Q: What does hybrid DFT (HSE06) give for Zn$_2$OF$_2$ (Ibam, #72)?
A: The calculated lowest direct bandgap is 3.46 eV and the calculated band-gap energy (incl. SOC) is 3.46 eV.

Task: estimate the r2SCAN+U result for BiMnRuO$_6$ (P4$_2$nm, #102).
Answer: local magnetic moment on Bi 0.04 Bohr magnetons, local magnetic moment on Mn 3.36 Bohr magnetons and local magnetic moment on Ru -1.10 Bohr magnetons

Task: estimate the r2SCAN+rVV10 result for C$_9$H$_{14}$Br$_4$ (P$\bar{1}$, #2).
Answer: average QTAIM atomic volume of C 7.8 Å^3, average QTAIM atomic volume of H 6.2 Å^3 and average QTAIM atomic volume of Br 34.6 Å^3

Task: estimate the DFT (r2SCAN) result for Y2Ru5Al9 (I4/mmm).
Answer: ρλ along the worst axis 51.4 ×10⁻¹⁶ Ω m²

Q: What does DFT (r2SCAN) give for Ni2AuIn (I-4m2)?
A: The average QTAIM atomic volume of Ni is 12.3 Å^3, the average QTAIM atomic volume of Au is 18.9 Å^3 and the average QTAIM atomic volume of In is 14.4 Å^3.

Q: What does r2SCAN + SOC give for Cs3NaMo2S8 (P-3m1)?
A: The r2SCAN+SOC band gap is 1.90 eV.

Q: What does r2SCAN + SOC give for BiTeO$_4$ (Cc, #9)?
A: The r2SCAN+SOC band gap is 2.89 eV.

Task: estimate the DFT (r2SCAN) result for Cu5Te2S2 (C2/m).
Answer: ρλ along the worst axis 77.4 ×10⁻¹⁶ Ω m²